formula, symmetry, method, result
T′-La2PdO4, I4/mmm, r²SCAN+rVV10, formation energy -2.87 eV/atom
BeGeF4, P21/m, HSE, calculated least direct gap 6.86 eV
RbAuCl2, Pa-3, r²SCAN, density 4.43 g/cm³; energy above competing phases 20 meV/atom; cohesive energy 2.99 eV/atom
NiBe5B, P4/mmm, r²SCAN, magnetic moment 0.00 μB/atom